First-principles data

the gas-phase silylation Ta(CH3)3Cl2 + SiH4 → Ta(SiH3)(CH3)2Cl2 + CH4 by ωB97M-V//ωB97X-D3(BJ) (remark: not checked against measurements) -> enthalpic barrier at 298 K from infinitely separated reactants along the singlet reaction path 122.1 kJ mol⁻¹
gas-phase reaction BCl2(NHiPr) → BHCl2 + HN=CMe2 by ωB97M(2)//PBE0-D3(BJ) (remark: not checked against measurements) -> ΔH^‡(298 K), single step 224.9 kJ mol⁻¹
gas-phase reaction Sb(NMe2)3 → SbH(NMe2)2 + MeN=CH2 by PBE0-D3(BJ) (remark: not checked against measurements) -> ΔH^‡(298 K), single step 225.6 kJ mol⁻¹, single-step entropy of activation, ΔS‡, at 298 K and 1 bar 2 J/(mol K)
gas-phase reaction Te(NEt2)2 + NH3 → Te(NH2)(NEt2) + HNEt2 by ωB97M-V//PBE0-D3(BJ) (remark: not checked against measurements; the barrier from the reactants' complex may be much higher) -> single-step enthalpy barrier at 298 K from separated reactants 76.9 kJ mol⁻¹, activation Gibbs energy ΔG‡ at 298 K and 1 bar for a single step, with separated reactants as the zero of energy 123 kJ mol⁻¹, activation Gibbs energy ΔG‡ at 500 K and 1 bar for a single step, with separated reactants as the zero of energy 155 kJ mol⁻¹, activation Gibbs energy ΔG‡ at 700 K and 1 bar for a single step, with separated reactants as the zero of energy 186 kJ mol⁻¹